First-principles data

At the r2SCAN+rVV10 on rev-vdW-DF2 geometries level, an ordered monolayer of the silanetriol C4H12O3Si (O-H* + R-Si(OH)3 → O-Si(OH)2R* + H2O, R = butyl) on hydroxylated monoclinic HfO2(001), with 7.6 bridging OH per nm² (3.79 molecules per nm², 1 per cell) (remark: this kind of calculation missed its lab check; such changes were mostly too negative; the silanes aren't cross-linked) shows a WF shift vs. uncoated substrate (flat-band vacuum-level step) of -0.62 eV.